Simulation summary

HSE06 gives oxygen-site sulfur (S_{O}) in α-Al2O3 (q = +4, S displaced from the lattice site on relaxation, similar to a vacancy–interstitial complex) an on-site force constant of S along the softest direction of 23.0 eV/Å², an intermediate principal value of the onsite force-constant tensor Φii of the sulfur atom of 35.5 eV/Å² and an on-site IFC of S (stiffest axis) of 36.7 eV/Å².